Calculated properties

Calculations on the reaction [C2H3O2]* + Ru(tmm)(CO)3 → [C2H3O2]Ru(tmm)(CO)2* + CO (Ru(tmm)(CO)3 = tricarbonyl(trimethylenemethane)ruthenium) at a full inhibitor layer of acetic acid (bound by AcOH + OH* → C2H3O2* + H2O; 3.4 per nm²), less one molecule per cell, on amorphous SiO2 surface with an OH density of 4.1 nm⁻² (A = 1.45 nm² per cell) with optB88-vdW//r2SCAN+rVV10 (remark: not checked against measurements; an unconfirmed saddle; one patch of a glass that a learned potential made; the slab has a lower form) yield a transition-state energy referenced to the reactants at infinite separation of 1.05 eV and an activation barrier from the adsorbed state of 1.84 eV.

With r2SCAN+rVV10 with HSE06 band edges, we obtain for a substitutional Hf impurity at the Zn site in sphalerite ZnTe (using elemental reference phases for the atomic chemical potentials) (remark: not checked against measurements) a formation energy with the Fermi level at midgap of 1.48 eV and an equilibrium charge state for a mid-gap Fermi level of 1 e.

Calculations on an antiparallel bilayer of PtSe2 sliding from AbC AcB to AbC BaC stacking (at +2% biaxial strain, sites lettered from the bottom, anions in capitals) with rev-vdW-DF2 (remark: the same calculation in r2SCAN+rVV10 missed its lab check; sensitive to the choice of valence shells) yield a width of a shear stacking boundary according to the Frenkel-Kontorova model of 2.71 nm.

Calculations on Ru1 Si1 (No. 221) (tensile axis ∥ [100], all other σij = 0) with DFT-r2SCAN yield a strain energy at 1% tensile strain of 1.8 meV per atom, a strain energy at 2.5% tensile strain of 10.8 meV per atom, a strain energy at 5% tensile strain of 41.0 meV per atom and a strain energy at 7.5% tensile strain of 85.8 meV per atom.

With optB88-vdW//rev-vdW-DF2, we obtain for Al/Ni-terminated NiAl(110) with adsorbed Al(CH2CHCH2)(CH3)2 (remark: the same calculation in rev-vdW-DF2 missed its lab check) a surface binding energy of the adsorbate, Eb (negative if bound) of -1.30 eV and a formation energy referenced to solid Al and gas-phase CH4 and H2 of 3.10 eV.

Calculations on the gas-phase reaction SbH2F → SbH2 + F with PBE0-D3(BJ) yield a Sb-F internuclear distance to the outgoing ligand in the undissociated reactant of 1.921 angstrom, an overall Wiberg-Mayer bond order between the leaving ligand and the rest of the complex of 0.62, a relaxed bond force constant k_relaxed for the bond that dissociates of 359 N/m, a Bader fragment charge of the leaving ligand before dissociation of -0.72 e and a vertical electronic dissociation energy (unrelaxed fragments) of 420 kJ mol⁻¹.

Calculations on the reaction MoH2Cp2* → MoH2(Cp)* + (Cp)* on Mo(110) precovered with 11.4 O per nm² (in-plane cell area 1.75 nm²) with RPBE//rev-vdW-DF2 (remark: the layer has a lower arrangement that the search missed; the barrier may be far too high, as the path may not begin at the reactant's lowest pose) yield a transition-state energy relative to the gas-phase reactant of 2.73 eV.

With r2SCAN+rVV10, we obtain for bis(cyclopentadienyl)ruthenium adsorbed on a full inhibitor layer of pyridine (bound by pyridine → C5H4N* + ½ H2; 4.5 per nm²), less one molecule per cell, on TiN (100), bare (A = 1.78 nm² per cell) (remark: not checked against measurements) an adsorption energy of the intact molecule, negative when bound of -0.60 eV.

With RPBE on rescaled PBEsol geometries, we obtain for an unsupported Ø 0.74 nm nanowire with [110] axial orientation, made of Pt (No. 225) (periodic cell containing 8 atoms) (remark: functionals differ widely on its moments) a largest atomic moment, m_max of 0.25 μB, an algebraically smallest magnetic moment on any atom (largest moment defined as positive) of 0.10 μB and a net magnetic moment per 8-atom cell (sum of atomic moments) of 1.30 μB.

Calculations on the Σ3 (111) twin boundary in B20 CoSi with RPBE (remark: not checked against measurements) yield an excess energy of the grain boundary per unit area of 1.139 J/m².

Calculations on bis(ethylcyclopentadienyl)ruthenium adsorbed on a full inhibitor layer of acetic acid (bound by AcOH + OH* → C2H3O2* + H2O; 6.7 per nm²), less one molecule per cell, on amorphous HfO2 with 6.7 OH per nm² (1.19 nm² cell, gas at 10 Pa) with transition-state theory on optB88-vdW//r2SCAN+rVV10 (remark: not checked against measurements; one patch of a glass that a learned potential made; with estimated vibrations) yield a log10(θ) at adsorption-desorption equilibrium for the intact molecule, 250 °C, reactions ignored of -6.9.

With HISS, we obtain for oxygen vacancy in 3:1:2 amorphous In-Ga-Zn oxide (In:Ga:Zn cation ratio) (sample-averaged, EF = CBM, ½O2 reference) (remark: a learned potential made the glass; not checked against measurements) a ΔEf of the most stable configuration among the sites, q = +2 of 2.39 eV and a ΔEf of the most stable configuration among the sites, q = 0 of 2.69 eV.